[RPBE on r²SCAN geometries] In-for-Zr substitution in amorphous ZrB2, mean over sites (remark: not checked against measurements; a learned potential made the glass; sites were chosen for an easy hop of the host's atom): binding energy to a neighboring Zr vacancy (positive = attractive) = 0.30 eV
[PBEsol on r²SCAN geometries] Bi-for-Zr substitution in amorphous Ni50Zr50, mean over sites (remark: not checked against measurements; a learned potential made the glass; only 2 sites gave a value; sites were chosen for an easy hop of the host's atom): binding energy to a neighboring Zr vacancy (positive = attractive) = 0.12 eV, barrier to jump into a neighbouring Zr vacancy = 0.20 eV